According to optB88-vdW//rev-vdW-DF2, CHCHCCHCHO(ads) → CCHCCHCHO(ads) + H(ads) on the Ru(0001) surface (remark: the same calculation in rev-vdW-DF2 missed its lab check) has an activation barrier relative to the adsorbed reactant of 0.37 eV. According to RPBE, Pd_3 on tetragonal W2N (β-Mo2N type), clean (001) surface (putative global minimum, unreacted with the surface) (remark: the same calculation in r2SCAN+rVV10 missed its lab check; rests on an intact structure that is metastable against reacting with the surface; the surface is metastable, as it has a lower form) has an E_b/n relative to isolated adatoms (positive = attractive) of -0.32 eV, an adatom detachment energy (one atom, final state an isolated adatom) of 0.30 eV and an energy released per atom on forming the adsorbed cluster from free gas-phase atoms (positive if exothermic) of 3.38 eV. According to transition-state theory on r²SCAN+rVV10 with RPBE's prefactor, a lone Co adatom at an A-type step edge on the Co(0001) surface (remark: this method missed its lab check on barriers; the prefactor is assumed, and may be tenfold off) has a per-path rate constant for interlayer exchange down the step at 25 °C of 1.7e+08 s⁻¹, a per-path rate constant for interlayer exchange down the step at 100 °C of 1.2e+09 s⁻¹, a per-path rate constant for interlayer exchange down the step at 250 °C of 1.1e+10 s⁻¹ and a per-path rate constant for interlayer exchange down the step at 400 °C of 3.6e+10 s⁻¹. According to ωB97M-V//ωB97X-D3(BJ), the gas-phase dissociation HfCl3(OSiH3)⁺ → HfCl2(OSiH3)⁺ + Cl (remark: not checked against measurements) has a D(0 K) of 1.70 eV. At the harmonic transition-state theory on r²SCAN+rVV10//rev-vdW-DF2 level, the reaction H2* + Cl* → HCl* + H* on Rh(111) (remark: the same calculation in rev-vdW-DF2 missed its lab check on barriers; only an estimate, as no saddle converged; the slab's lower magnetic state isn't used) shows a base-10 logarithm of the per-site forward rate constant in s⁻¹ at 200 °C and unit coverages of -4.0, a base-10 logarithm of the per-site forward rate constant in s⁻¹ at 300 °C and unit coverages of -1.0, a base-10 logarithm of the per-site forward rate constant in s⁻¹ at 400 °C and unit coverages of 1.0 and a base-10 logarithm of the per-site reverse rate constant in s⁻¹ at 300 °C and unit coverages of 7.7. According to B3LYP-D4/C-PCM with 12 explicit outer waters, [Co(C2H4N4)(H2O)5]2+ in water (octahedral, quartet, ligand bound by 1 ring N, protonated at ring N; ligand, in any protonation state: 3-amino-1,2,4-triazole) has a mean cobalt–ring nitrogen bond length of 2.113 Å, a mean Co–O(water) bond distance of 2.152 Å, a number of hydrogen bonds donated to outer-sphere water molecules of 10 and a count of accepted hydrogen bonds from outer-sphere water of 4. At the r²SCAN+rVV10 level, AsH3 adsorbed on amorphous SiO2 with 4.1 Si-CH3 per nm² (coverage 0.69 per nm², intact) (remark: one small patch, and a learned potential made the glass) shows a net Bader charge of the adsorbate of 0.02 e and a change in vacuum level on adsorption of 0.06 eV. According to r²SCAN+rVV10, a 5-layer stack of BN in Ab Ca Ab Ca Ac stacking (sites lettered from the bottom, anions in capitals) (remark: not checked against measurements) has an interlayer binding energy E_b per interface of 21.50 meV/Å^2, an electrostatic potential jump from the vacuum below to the vacuum above of -120.5 mV and a perpendicular 2D polarization P_⊥ (positive from bottom to top) of -1.067 pC/m. At the B2GP-PLYP-D3(BJ)//ωB97X-D3(BJ) level, gaseous SiH3(NiPr2) (name: (diisopropylamino)silane (DIPAS)) (remark: not checked against measurements) shows an ionisation energy (vertical) of 8.03 eV and an AIE of 7.63 eV. At the harmonic transition-state theory on RPBE//rev-vdW-DF2 level, cleavage of oxygen from surface-bound CH3O, with CH3 and O both staying adsorbed, on tetragonal MoSi2(112) terminated by silicon shows a log10 k_fwd (s⁻¹) at 200 °C of -7.6, a log10 k_fwd (s⁻¹) at 300 °C of -3.8, a log10 k_fwd (s⁻¹) at 400 °C of -1.1 and a base-10 logarithm of the per-site reverse rate constant in s⁻¹ at 300 °C and unit coverages of -10.7. At the rev-vdW-DF2 level, the dissociation of adsorbed HCOOH into adsorbed COOH and H on O-precovered Mo(110) (10.7 O atoms per nm²) (in-plane cell area 1.12 nm²) (remark: this method missed its lab check on clean surfaces' barriers; the layer has a lower arrangement that the search missed; the barrier may be far too high, as the path may not begin at the reactant's lowest pose; counts from the reactant's rearranged layer; the top may be too high, as its layer is in a higher form than the reactant's) shows a transition-state destabilisation relative to the clean surface, both energies referenced to the gas (positive = less stable) of 0.87 eV. According to r2SCAN meta-GGA, an O atom (bonded to 1 Ga and 3 Zn; 3.47 Å from the defect) at interstitial H (charge -1; as a hydroxyl; nearest metals Ga at 2.4 Å, Zn at 2.5 Å, Zn at 2.5 Å, Zn at 2.6 Å and Zn at 3.0 Å) in a-GaZnO (Ga:Zn = 1:2) (remark: such values missed their lab check; a learned potential made the glass; it may ionize in a larger cell; metals trap two of the electrons, and in HSE06 such forms are almost never as stable as charge +1) has a nuclear quadrupole coupling constant C_Q of ¹⁷O of -2.59 MHz and a quadrupolar asymmetry parameter η_Q of 0.80. According to DFT (PBEsol), CsCl-type IrAl(110) / 7.9 O atoms nm⁻² / CsCl-type IrAl(110) (bottom-up layer sequence, 0° between close-packed rows) (remark: the same calculation in r2SCAN missed its lab check; an idealized interface; a lower structure may exist) has a lowest work of separation over all cuts of 2.88 J m-2. According to HSE06 on r²SCAN+rVV10 geometries, zinc blende Al0.83Sc0.17N with Gd on 4.17% of the cation sites (stress-free, one quasi-random Al38Sc8Gd2N48 cell) (remark: not checked against measurements) has an energy relative to the wurtzite phase of 85.4 meV per formula unit. According to rev-vdW-DF2 on r²SCAN+rVV10 geometries, single Ru atom on freestanding 1H-phase MoSe2 monolayer with both Se atoms removed from each of two neighbouring columns (remark: not checked against measurements; leaving the opening costs more) has an out-of-plane migration barrier through the layer, starting at the deepest site of 0.87 eV. At the HSE06 (partly with r²SCAN force constants) + T-matrix and Boltzmann transport level, carbon at the aluminum position in α-aluminum(III) oxide [#167] (q = 0, 1 unpaired e⁻, off-site C, n_def = 1 × 10²⁰ cm⁻³) (remark: the same calculation in r2SCAN missed its lab check; leaves out scattering by the defect's spin or reorientation) shows a mean inverse phonon lifetime at 2 THz from the defect mass difference alone of 0.022 ns⁻¹, a mean inverse phonon lifetime at 3 THz from the defect mass difference alone of 0.11 ns⁻¹, a mean inverse phonon lifetime at 4 THz from the defect mass difference alone of 0.37 ns⁻¹, a mean inverse phonon lifetime at 6 THz from the defect mass difference alone of 2.2 ns⁻¹, a mean inverse phonon lifetime at 8 THz from the defect mass difference alone of 11 ns⁻¹ and a mean inverse phonon lifetime at 12 THz from the defect mass difference alone of 18 ns⁻¹.